Simulation summary

We ran DFT (PBEsol) on Pd2TiTe2 (No. 115) and found that its ρ_calc is 7.51 g/cm3.
We ran r²SCAN+rVV10 on In2S3 (No. 60) and found that its ρ_calc is 5.06 g/cm3, its formation energy with respect to competing phases is 30 meV per atom and its E_coh per atom is 3.65 eV atom⁻¹. Experiment gives In2S3 (I41/amd) a density of 4.63 g/cm³ and a cohesive energy of 3.45 eV per atom (heats of formation).
We ran r²SCAN+rVV10 on TlSeCl (No. 3) and found that its ρ_calc is 6.25 g/cm3 and its E_coh per atom is 2.90 eV atom⁻¹.
We ran r²SCAN+rVV10 on Cs3SbBr6 (No. 225) and found that its ρ_calc is 3.68 g/cm3, its formation energy with respect to competing phases is 103 meV per atom and its E_coh per atom is 2.86 eV atom⁻¹.
When MgMnGe (No. 129) is calculated with r2SCAN meta-GGA, the ρ_calc is 4.79 g/cm3, the formation energy with respect to competing phases is -36 meV per atom, the E_coh per atom is 3.24 eV atom⁻¹ and the DOS(E_F) is 0.29 per eV per atom.
We ran r²SCAN+rVV10 on YZrBi (No. 139) and found that its ρ_calc is 8.20 g/cm3, its E_coh per atom is 5.00 eV atom⁻¹ and its DOS(E_F) is 0.84 per eV per atom.
When Mo2Ru5BeB2 (No. 127) is calculated with r2SCAN meta-GGA, the ρ_calc is 10.26 g/cm3, the formation energy with respect to competing phases is -38 meV per atom, the E_coh per atom is 6.21 eV atom⁻¹ and the DOS(E_F) is 0.41 per eV per atom.
When SrCuN (No. 131) is calculated with r²SCAN+rVV10, the ρ_calc is 5.34 g/cm3, the formation energy with respect to competing phases is 25 meV per atom, the E_coh per atom is 4.18 eV atom⁻¹ and the DOS(E_F) is 0.02 per eV per atom.
When CaLu2S4 (C2/m) is calculated with r2SCAN meta-GGA, the ρ_calc is 5.01 g/cm3, the formation energy with respect to competing phases is -14 meV per atom and the E_coh per atom is 5.60 eV atom⁻¹. Experiment gives CaLu2S4 (orthorhombic, Pnma) a density of 5.41 g/cm³.
We ran DFT (PBEsol) on K2Au3TlSb2 (No. 160) and found that its ρ_calc is 8.27 g/cm3.
We ran r2SCAN meta-GGA on CsNbN2 (No. 227) and found that its ρ_calc is 4.79 g/cm3, its formation energy with respect to competing phases is 9 meV per atom and its E_coh per atom is 5.17 eV atom⁻¹.
We ran r²SCAN+rVV10 on In5Sn2 (R-3m) and found that its ρ_calc is 7.38 g/cm3, its E_coh per atom is 2.83 eV atom⁻¹ and its DOS(E_F) is 0.495 per eV per atom.